DFT results

PET-MAD-S 1.6 (machine-learned potential) predicts that the (1 0 0) Ga₃As₂Sb surface (Imm2) (4.1 Å film) has a surface energy γ of 0.5 J/m2.
PBEsol gives a neutral Se-on-S antisite defect (next to 3 Cd and 1 Zn) in CdZn₃S₃Se (P3m1) (under +3% of biaxial strain in the (0001) plane (on the ordered crystal's own axes), 32-atom cell) a mean outward relaxation of the nearest neighbours around the defect of 0.080 Å and a maximum change in position of a host atom of 0.090 Å.
SevenNet-0 (machine-learned potential) gives ordered NiGe₀.₅Si₀.₅ (Pmn2₁) a mean atomic volume of 13 Å³/atom.
PBE+D3(BJ) predicts that BiNbC2 (R3m) has a heat of formation of 0.8 eV per atom.